Calculated properties

We ran LDA on CsCl-type CoSi (remark: doubtful: it includes the strain energy of another functional's geometry) and found that its energy relative to the P213 phase is 216.2 meV/atom.